Computed values

adsorbed CHCHCHC on Ru(10-11)
functional: rev-vdW-DF2
d_min(C–Ru), adsorbate C to surface Ru: 2.05 angstrom
d_max(C-C) within the adsorbate: 1.46 angstrom
longest intra-adsorbate C-H bond length: 1.14 angstrom